DFT results

DFT-HSE06 run on tetragonal Pd₅ScSi (P4/mmm), Va_Sc⁰, 28-atom supercell, referenced to the pure elements (remark: doubtful: it includes the strain energy of another functional's geometry) finished: defect formation energy = 5.36 eV
DFT-PBEsol run on monoclinic Fe₄Ir₃Ni (C2/m) (remark: not the ground state) finished: lattice parameter a = 5.200 angstrom, lattice parameter b = 5.198 angstrom, c-axis length = 7.631 angstrom
DFT (LDA) run on monoclinic AgGaTe₂(010) surface (P2₁/c), 8.2 Å thick film (remark: doubtful: it includes the strain energy of another functional's geometry) finished: surface energy γ = 0.35 J/m²
DFT-PBEsol run on rhombohedral Au₂InSbSn₂ (R3m), Va_Sb⁰, 24-atom supercell finished: average DOS within approximately ±0.4 eV of the Fermi level = 0.423 states/eV per atom
DFT-r2SCAN run on cubic Mg₆NSi₂(111) surface (Fm3̄m), 4.9 Å thick film finished: calculated energy gap = 0.00 eV
DFT (LDA) run on wolframite InNbO₄, Si_In, sublattice concentration 1/4 (remark: doubtful: it includes the strain energy of another functional's geometry) finished: energy of substitution = -0.61 eV
DFT-r2SCAN run on orthorhombic Al₂LaSiSn (Cmcm) (remark: doubtful: the cell and its end members may not have kept one structure) finished: ΔH_mix relative to LaAl₂Si₂ (I4/mmm) and LaAl₂Sn₂ (I4/mmm) = 31.45 meV atom⁻¹
BEEF-vdW run on orthorhombic AuSb (Pnma), Bi_Sb, sublattice concentration 1/16 finished: average DOS within approximately ±0.4 eV of the Fermi level = 0.376 states/eV per atom
GAM run on cubic NbSnTiV (F4̄3m) (remark: doubtful: it includes the strain energy of another functional's geometry) finished: heat of formation = -0.25 eV per atom
PET-MAD-S 1.6 (machine-learned potential) run on monoclinic Ge₂Sn₃ (Cm), Va_Sn⁰ (site 2 of 6), 30-atom host supercell, Ge-rich regime finished: defect formation energy = 1.89 eV
SevenNet-0 (machine-learned potential) run on Ge11Si (R3), neutral Ge vacancy (site 3 of 7), 48-atom cell, Si-rich finished: defect formation energy = 1.35 eV
DFT-r2SCAN run on orthorhombic B₄Fe(010) surface, 10.5 Å thick film finished: average DOS within approximately ±0.2 eV of the Fermi level = 0.269 states/eV per atom
DFT-r2SCAN run on orthorhombic Au₂Ca₆Cu₁₀Ga₉Mg₃ (C222), near configuration finished: lattice parameter a = 5.959 angstrom, lattice parameter b = 17.86 angstrom, c-axis length = 10.44 angstrom, closest separation of the Au atom pair = 2.980 angstrom
PBE0 run on trigonal Ga₈S₃Te₅ (P3m1), Sb_S (site 2 of 3), sublattice concentration 1/9 (remark: doubtful) finished: net spin magnetisation per cell = 1 μ_B
rVV10 run on hexagonal Ru₃Ta (P6₃/mmc) finished: average DOS within approximately ±0.4 eV of the Fermi level = 1.231 states/eV per atom
DFT-HSE06 run on trigonal Ag₅PdSn₂ (P3m1), Va_Pd⁰, 32-atom supercell, referenced to the pure elements (remark: doubtful: it includes the strain energy of another functional's geometry) finished: defect formation energy = 1.20 eV
DFT-r2SCAN run on triclinic CuO₄W(100) surface, 9.3 Å thick film (remark: not the ground state; doubtful: the run may have ended in a false, metastable or unconverged electronic or spin state) finished: max. atomic spin moment ms = 0.610 μ_B
DD-r2SCANH run on monoclinic Hf₃O₈Zr (C2/m), Ge_Hf (site 1 of 2), sublattice concentration 1/12 finished: calculated maximum bandgap in the neighbourhood of the Fermi energy = 5.757 eV, calculated HOMO-LUMO energy gap ΔEHL = 5.757 eV
DFT-PBEsol run on rhombohedral Au₃KNa₂P₂ (R3̄m) finished: isotropic shear modulus μ (Hill approximation) = 14.14 GPa, polycrystalline Young's modulus (Hill) = 37.48 GPa, elastic tensor component C11 = 51.24 GPa, elastic tensor component C12 = 26.42 GPa, elastic tensor component C13 = 24.70 GPa, elastic tensor component C33 = 70.73 GPa
DFT-HSE06 run on 4Hb-Se₂Ta, Fe_Ta (site 2 of 2), sublattice concentration 1/12 finished: average DOS within approximately ±0.4 eV of the Fermi level = 0.357 states/eV per atom
MACE-MPA-0 (machine-learned potential) run on hexagonal CoNi₇ (P6̄m2), Co_Ni⁰ (site 3 of 3), 24-atom host supercell, Ni-rich regime finished: defect formation energy = -0.17 eV
DFT-HSE06 run on monoclinic CdLi₂SeSiTe₃ (Cm) finished: D_calc = 4.461 g/cm³, mean nearest-neighbour distance = 2.489 angstrom, lattice parameter a = 8.539 angstrom, lattice parameter b = 8.712 angstrom, c-axis length = 7.433 angstrom, angle β between the conventional lattice vectors a and c = 124.0 deg
DFT (LDA) run on rhombohedral Mo₆Nb(0001) surface (R3̄m), 6.4 Å thick film (remark: doubtful: it includes the strain energy of another functional's geometry) finished: surface energy γ = 3.81 J/m²
DFT-PBEsol run on Al2SiS (I-42d) finished: cell volume per atom = 21.6 Å³ per atom
PET-MAD-S 1.6 (machine-learned potential) run on trigonal GaIr₃Sc₂ (P3̄m1) finished: B0 = 188 GPa
DFT-HSE06 run on cubic CoHfInNi (F4̄3m) (remark: doubtful: it includes the strain energy of another functional's geometry) finished: heat of formation = -0.50 eV per atom
DFT-PBEsol run on NaCl-type SeY(001) surface, 11.4 Å thick film finished: WF = 2.93 eV
DFT-r2SCAN run on rhombohedral Cd₄SeTe₄Zn (R3m) finished: reciprocal of the direction-averaged inverse hole effective mass = 0.222 m₀
DFT-PBEsol run on trigonal As₂C₂Hf₃V (P3m1), Va_As⁰ (next to 6 Hf), 32-atom supercell finished: average DOS within approximately ±0.4 eV of the Fermi level = 0.413 states/eV per atom
rVV10 run on monoclinic Nb₂PtS₁₀Sn₂ (Cm), isolated sheet, 2-layer (remark: doubtful) finished: ionization potential = 6.21 eV
MACE-MPA-0 (machine-learned potential) run on monoclinic C₃Mo₂W₄ (Cm) finished: heat of formation = -0.10 eV per atom
rVV10 run on trigonal MoSSe₂TeW (P3m1), S_W⁰ (next to 6 Se), 48-atom supercell, referenced to the pure elements finished: defect formation energy = 4.59 eV